Crystal; System; Functional; Remark; Quadrupole coupling constant C_Q of ¹¹⁵In [MHz]
low-density a-InGaZnO4 (ρ = 5.24 g/cm³); "In atom (bonded to 5 O; 3.61 Å from the defect) at interstitial H (charge +1; as a hydroxyl; nearest metals Ga at 2.5 Å, Zn at 2.5 Å, Zn at 2.9 Å, In at 3.1 Å and In at 3.4 Å)"; HSE06 on r²SCAN geometries; "such values missed their lab check, which had only other elements; a learned potential made the glass"; -232